[PET-OMAD-S (machine-learned potential)] orthorhombic ZnLaSc4 (Pmma, no. 51): Voigt–Reuss–Hill shear modulus = 12.27 GPa, polycrystalline Young's modulus (Hill) = 33.72 GPa, Hill-averaged Poisson ratio = 0.374, aggregate compressional wave velocity VP = 3.771 km s⁻¹, polycrystalline shear wave velocity = 1.690 km s⁻¹, Debye temperature from elastic constants = 194.8 K
[CHGNet 0.3.0 (machine-learned potential)] tetragonal CdRbCl2Br (P4/mmm, no. 123), +2% axial strain in the [001] direction: mean atomic volume = 31.9 Å^3/atom
[HSE06+D3] C28H12F4N4O2S2 (P-1), at 2 GPa (remark: doubtful): directionally averaged hole effective mass (harmonic mean) = 1.361 m_e
[HSE06] InAlO3 (R3c): calculated Eg = 4.14 eV